Task: estimate the DFT-PBEsol result for K₃Ta₂NbSe₉ (P4/mmm).
Answer: E_f -0.8 eV/atom